DFT results

At the HSE06 (relaxed in HSE06) level, a peroxide defect formed by hole self-trapping (charge state +2) in a-InGaZnO4 (cooling rate 270 K/ps) (on atoms within a few Å of an O site at the top of the valence band, originally bonded to Zn at 1.95 Å, In at 2.10 Å, Ga at 2.12 Å, Ga at 2.13 Å) (remark: a learned potential made the glass; not checked against measurements, and a related check on crystals missed; one site in one model; includes a lasting rearrangement of the glass; the glass itself moved as HSE06 relaxed it) shows an effective correlation energy U of 0.05 eV.

According to ωB97M(2) with measured sublimation enthalpies, the net reaction Ru(CO)4 → Ru + 4 CO (solid Ru, gas-phase Ru(CO)4 and CO) (remark: the same calculation in ωB97M-V missed its lab check) has a reaction enthalpy at 298 K of 0.87 eV.

According to rev-vdW-DF2//r2SCAN+rVV10, trimethyl(pyrrolidino)silane adsorbed on amorphous SiO2 with 4.1 OH per nm² (coverage 0.69 per nm², reacted: SiC7H18N (with H from the surface, unbound)) (remark: the same calculation in r2SCAN+rVV10 missed its lab check; one small patch, and a learned potential made the glass; the surface is metastable, as it has a lower form; other products may be lower) has a reactive adsorption energy from the gas (negative if exothermic) of -1.20 eV.

At the r2SCAN+rVV10 level, Pca2₁ HfO2 (monodomain (111) film at a biaxial strain of -3%, Voigt axes set with 1 on the long axis and 3 on the polarization vector counted from the fluorite structure) (remark: not checked against measurements) shows an elastic constant C44 of 103 GPa, an elastic constant C55 of 113 GPa and an elastic constant C66 of 157 GPa.

According to CCSD(T)//ωB97X-D3(BJ), the gas-phase ligand exchange TiI4 + AlCl3 → TiClI3 + AlCl2I (remark: not checked against measurements) has a reaction enthalpy at 298 K of 9.1 kJ/mol.

According to transition-state theory on r2SCAN+rVV10, Mo(CO)6 adsorbed on a full inhibitor layer of hexafluoroacetylacetone (enol) (bound by Hhfac → C5HO2F6* + ½ H2; 2.0 per nm²), less one molecule per cell, on bare W(110) (1.48 nm² cell, gas at 10 Pa) (remark: not checked against measurements; with estimated vibrations) has a log10 of the equilibrium fractional coverage by the intact molecule, ignoring reactions (250 °C) of 0.0.

According to DFT-PBEsol, Sc-substituted m-phase HfO2 (P21/c) with a Sc cation fraction of 6.25% and a compensating O-vacancy fraction of 1.56% (+1% biaxial strain relative to the polar phase's (001) plane, lowest-energy orientation for this phase, one Hf30Sc2O63 SQS cell) (remark: not checked against measurements) has a mean static permittivity (at fixed strain) of 18.7, a static permittivity normal to the film (at fixed strain, with its long axis along the film's normal and its twofold axis in the film's plane) of 15.7, a mean optical permittivity of 4.93, a lowest principal static permittivity (at fixed strain) of 15.4, a middle principal static permittivity (at fixed strain) of 20.1 and a highest principal static permittivity (at fixed strain) of 20.5.

According to PBEsol ΔSCF on r2SCAN+rVV10 geometries, a Cl atom (bonded to 3 Mo of the surface; one of 3 alike) of reacted SiHCl3 (split into SiH (on Mo) and 3 × Cl (on Mo)) on clean (110) surface of molybdenum (surface concentration Γ = 0.89 nm⁻²) (remark: not checked against measurements; other products may be lower) has a core-level Cl 2p3/2 binding-energy shift (relative to Cl bonded to Si in gaseous SiHCl3, after adding the adsorbate-free surface's work function) of -2.36 eV.

At the DFT-r2SCAN level, an O atom (bonded to 3 Ga at 1.84 to 1.94 Å) in non-crystalline Ga-Zn oxide of metal composition Ga:Zn = 5:1 (quenched, defect-free, sample ID 2) (remark: such values missed their lab check; a learned potential made the glass) shows a quadrupole coupling C_Q of ¹⁷O of 4.38 MHz and a field-gradient asymmetry η of 0.78.

According to r2SCAN+rVV10, a free-standing wurtzite (P6_3mc) GaN(0001) slab with 10 cation layers (2×2 in-plane cell, positive termination decorated with F⁻ and negative termination with H⁺, 3 of each per 35 Å²) (remark: not checked against measurements) has a mean bond length of F bound to 2 cations (at the polarization's positive face) of 2.09 Å, a mean Bader charge of F bound to 2 cations (at the polarization's positive face) of -0.77 e, a mean bond length of N bound to 4 cations (at the polarization's positive face) of 1.95 Å and a mean Bader charge of N bound to 4 cations (at the polarization's positive face) of -1.58 e.

At the r2SCAN on r2SCAN+rVV10 geometries level, a surface Cu atom (bonded to 9 Cu, and to Cl of the adsorbate; level with the adsorbate-free surface's top heavy atom; one of 4 alike) beside reacted SiMeCl3 (split into CH3Cl2Si (on Cu) and Cl (on Cu)) on clean (111) surface of copper (surface concentration Γ = 1.14 nm⁻²) (remark: other products may be lower) shows a Bader charge of Cu (ground state) of 0.14 e and a Bader charge of Cu (with the core hole, counting its charge) of 0.63 e.

At the RPBE//rev-vdW-DF2 level, the reaction MoNF5* → MoNF4* + F* on Mo/N-terminated β-Mo2N(001) (remark: this method puts whole depositions too far uphill) shows a reaction energy (each species adsorbed separately) of -1.82 eV.

At the CCSD(T)//ωB97X-D3(BJ) level, the gas-phase dissociative ionization e⁻ + TeH(vinyl) → Te(vinyl)⁺ + H + 2 e⁻ (remark: not checked against measurements) shows a thermochemical threshold energy at 0 K of 10.93 eV.

At the PBE0-D3(BJ)//ωB97X-D3(BJ) level, the gas-phase reaction Si(CH3)2(N(CH3)2)2 + Si(OH)(OSiH3)3 → Si(CH3)2(N(CH3)2)(OSi(OSiH3)3) + HN(CH3)2 (second reactant: a molecular model of a lone silanol; surface modeled: silica) (remark: not checked against measurements; part of the path wasn't followed, so the barrier may be higher) shows an activation enthalpy at 298 K (from separated reactants, singlet path) of 18.9 kJ/mol.

At the DFT-r2SCAN level, Si_2O≡Si dangling bond near the interface in Si(001)/SiO2/HfO2 (0.5 Å into the Si from interface 4, the lower (001) face of Si against SiO2, total charge 0, reaction: Si-H + H2O → Si-OH + H2) (remark: one path at one site in one model; more than one step, with one saddle converged; the products have a lower arrangement; not checked against measurements) shows a reverse barrier of 1.41 eV.

At the r2SCAN+rVV10//rev-vdW-DF2 level, NbBr2* → NbBr* + Br* on the Si-terminated NbSi2(10-12) surface (remark: this method puts whole depositions too far uphill; the surface itself rearranges) shows a reaction energy (each species adsorbed separately) of -0.15 eV.

At the DFT-r2SCAN level, a Ga atom (bonded to 4 O; 3.48 Å from the defect) at interstitial H (charge +1; as a hydroxyl; nearest metals In at 2.4 Å, Ga at 2.5 Å, Ga at 2.6 Å, Ga at 2.8 Å and Ga at 3.0 Å) in amorphous 1:4:1 indium-gallium-zinc oxide (remark: such values missed their lab check; a learned potential made the glass) shows a quadrupole coupling C_Q of ⁷¹Ga of 12.1 MHz and a field-gradient asymmetry η of 0.39.

At the DFT-PBEsol level, silicon-vacancy-assisted migration of silicon-site boron in diamond cubic Si (#227) (path: the lowest for long-range travel, charge -1) (remark: a rival form or path lies close; the same calculation in r2SCAN missed its lab check) shows a migration volume (positive if pressure raises the barrier) of -13.9 Å³, a slope of the migration barrier with tensile biaxial strain in the (001) plane (minimum over orientations) of 87 meV/%, a slope of the migration barrier with tensile biaxial strain in the (001) plane (maximum over orientations) of 121 meV/%, a slope of the migration barrier with tensile strain under uniaxial stress along [110] (minimum over orientations) of -64 meV/% and a slope of the migration barrier with tensile strain under uniaxial stress along [110] (maximum over orientations) of 176 meV/%.

At the DD-PBE0 on HSE06 geometries level, N on O's site next to interstitial Zn in wurtzite ZnO (P63mc) (charge +2, spin 1/2, about C1 symmetry, nucleus: Zn with 3 O at 1.88 to 2.04 Å, 1 N at 2.04 Å and 1 Zn at 2.51 Å, 2.04 Å from the atom with the most spin) shows a quadrupole coupling eQVzz/h of ⁶⁷Zn of -27.1 MHz and a net spin on the atom (in its Voronoi cell) of 0.010 electrons.

According to r2SCAN+rVV10, a pseudomorphic Mo film on V(110) (3 monolayers) (remark: the slab's magnetism may be an artefact) has a work function of 5.00 eV, a shortest distance from the first layer to substrate V of 2.65 Å, a Bader charge per atom of the first layer of -0.23 e, a magnitude of the top layer's Hirshfeld spin moment per atom of 0.00 μB and a top layer's d-band centre relative to the Fermi level of -0.25 eV.

At the HSE06-D3(BJ)//r2SCAN+rVV10 with a CCSD(T) cluster correction level, the etch step (*Ge)(*GeH)2GeH + H2O(g) + H2O(g) → (*Ge)(*GeH)2Ge(OH) + H2(g) + H2O(g) (H2O replacing H, with a second H2O as the proton's relay) on (110) surface of germanium with every outermost atom terminated by a single hydrogen atom (supercell cross-section 1.36 nm²) (remark: not checked against measurements) shows a co-adsorption energy of both molecules before reaction (negative if bound) of -0.44 eV, a reaction energy (from the separated reactants to the separated products) of 0.05 eV, a reaction energy (from the separated reactants to the adsorbed products, before desorption) of -0.33 eV and a desorption energy of both gaseous products of 0.38 eV.

According to RPBE, BaTiO3 (P4mm) (tetragonal perovskite structure, in tension along [100], other stresses relaxed) (remark: in r2SCAN the structure is unstable, or nearly so, even before it's strained) has a true tensile stress (at 1% tensile strain) of 1.32 GPa, a true tensile stress (at 2.5% tensile strain) of 3.36 GPa, a true tensile stress (at 5% tensile strain) of 6.50 GPa, a true tensile stress (at 7.5% tensile strain) of 9.13 GPa, a true tensile stress (at 10% tensile strain) of 11.2 GPa and a true tensile stress (at 12.5% tensile strain) of 12.9 GPa.

According to rev-vdW-DF2, CH2CHC(O)CHCCC* → CH2CC(O)CHCCC* + H* on Ir(211) (remark: not checked against measurements) has a reaction energy (each species adsorbed separately) of 0.08 eV.

At the CCSD(T)//ωB97X-D3(BJ) level, Mg(O2CH)(g) dissociating to Mg(g) and O2CH(g) (remark: not checked against measurements) shows a bond dissociation energy at 0 K of 3.84 eV.

According to optB88-vdW//rev-vdW-DF2, splitting of chemisorbed CH3O into adsorbed HCHO and a hydrogen adatom on Si-terminated MoSi2(112) with the tetragonal structure (remark: the same calculation in rev-vdW-DF2 missed its lab check) has an activation barrier from the adsorbed reactant of 1.77 eV.

At the B2GP-PLYP-D3(BJ)//ωB97X-D3(BJ) level, the gas-phase dissociative ionization e⁻ + AlCl3(SMe2) → AlCl3 + Me2S⁺ + 2 e⁻ (remark: not checked against measurements) shows a thermochemical threshold energy at 0 K of 9.83 eV.

According to DFT-r2SCAN, substitutional B on Si sites at the WSi2(110)/TiN(111) interface (tetragonal WSi2, Ti-terminated TiN) (most stable site, solute coverage 1 atom per 0.71 nm², 4:9 coincidence cell, 0.2° rotation, TiN strained 1.2% and 0.4%) (remark: an idealized interface, with no sites tried inside the TiN) has a shortest B-W distance from the solute of 2.30 Å, a shortest B-Si distance from the solute of 2.33 Å, a shortest B-Ti distance from the solute of 2.34 Å, a Bader charge of the B solute of -0.82 e, a Hirshfeld magnetic moment of the B solute of 0.00 μB and a Voronoi volume of the B solute of 11.6 Å³.

According to DD-PBE0 + transition-state theory with r2SCAN prefactors, an O vacancy holding one H in amorphous In2O3 (mean over sites) (remark: a learned potential made the glass; not checked against measurements; in r2SCAN it would probably ionise first at most sites) has a log10 of the lowest-barrier hop's rate per second (charge +1, H moves among the metals, at 100 °C) of -10.6, a log10 of the lowest-barrier hop's rate per second (charge +1, H moves among the metals, at 250 °C) of -3.7 and a log10 of the lowest-barrier hop's rate per second (charge +1, H moves among the metals, at 400 °C) of 0.1.

According to DFT-r2SCAN, F on O's site in amorphous In-Ga-Zn oxide (In:Ga:Zn = 3:1:2) (at an O site originally bonded to In at 2.08 Å, In at 2.16 Å, In at 2.20 Å, In at 2.28 Å, Fermi level at the conduction band minimum, against ½F2 and ½O2) (remark: a learned potential made the glass; not checked against measurements; one site in one model) has a formation energy (charge +1) of -0.81 eV.

According to transition-state theory on rev-vdW-DF2//r2SCAN+rVV10, the reaction P (adatom) + As (top layer) → P (top layer) + As (adatom) (an adatom's exchange into the top layer) on clean AlAs(110) (1.36 nm² cell) (remark: not checked against measurements; a lower path may exist) has a log10 of the rate constant of crossing the barrier in s⁻¹ (400 °C) of 7.2, a log10 of the rate constant of crossing the barrier in s⁻¹ (550 °C) of 8.2 and a log10 of the rate constant of crossing the barrier in s⁻¹ (700 °C) of 8.9.

According to rev-vdW-DF2 on r2SCAN+rVV10 geometries, one Pb atom on free-standing pristine monolayer 1T-PtSe2 (remark: not checked against measurements) has a barrier to pass through the sheet from where it lands of 2.32 eV and a barrier to pass through the sheet from its deepest site of 2.52 eV.

According to rev-vdW-DF2, *HCHO → *HCO + *H on C54-TiSi2(111) (Si-terminated) (remark: this method missed its lab check) has an activation barrier from the adsorbed reactant of 0.94 eV and an energy of the transition state relative to the gas-phase reactant of -0.60 eV.